[r2SCAN+rVV10] Ru5Si3(110) (Pbam) on SrTiO3(110) (Pm-3m): shortest distance across the interface = 1.84 Å, interface dipole potential step ΔV = 0.625 eV
[r2SCAN+rVV10] Pt(111) (Fm-3m) on Rb2SnCl6(111) (Fm-3m): shortest distance across the interface = 3.02 Å, interface dipole potential step ΔV = 1.18 eV
[r2SCAN+rVV10] Ag(111) (Fm-3m) on PbF2(111) (Fm-3m), coincidence cell 3: shortest distance across the interface = 2.59 Å, interface dipole potential step ΔV = 0.463 eV
[r2SCAN+rVV10] AuSn(10-11) (P6_3/mmc) on GaN(100) (F-43m): shortest distance across the interface = 2.14 Å, interface dipole potential step ΔV = 1.39 eV
[r2SCAN+rVV10] Ta2N(10-10) (P-31m) on SiO2(10-10) (P3_221): shortest distance across the interface = 2.12 Å
[r2SCAN+rVV10] Pd2Si(0001) (P-62m) on ZnO(0001)A (P6_3mc): shortest distance across the interface = 1.63 Å, interface dipole potential step ΔV = -0.716 eV
[r2SCAN+rVV10] Cu(110) (Fm-3m) on LiO(11-20) (P6_3/mmc): shortest distance across the interface = 1.87 Å, interface dipole potential step ΔV = 1.40 eV
[r2SCAN+rVV10] TaS2(0001) (P6_3/mmc) on MgI2(0001) (P-3m1): shortest distance across the interface = 3.59 Å, interface dipole potential step ΔV = 0.283 eV
[r2SCAN+rVV10] FeCo(110) (Pm-3m) on Li2S(111) (Fm-3m), coincidence cell 2: shortest distance across the interface = 2.35 Å, interface dipole potential step ΔV = 1.83 eV
[r2SCAN+rVV10] Pt(100) (Fm-3m) on NaF(100) (Fm-3m): shortest distance across the interface = 2.44 Å, interface dipole potential step ΔV = 1.75 eV
[r2SCAN+rVV10] Al(100) (Fm-3m) on AgIn5Se8(001) (P-42m): shortest distance across the interface = 2.59 Å, interface dipole potential step ΔV = -0.444 eV
[r2SCAN+rVV10] BaMoO3(110) (Pm-3m) on SrHfO3(001) (Pnma), coincidence cell 3: shortest distance across the interface = 2.06 Å, interface dipole potential step ΔV = -0.0716 eV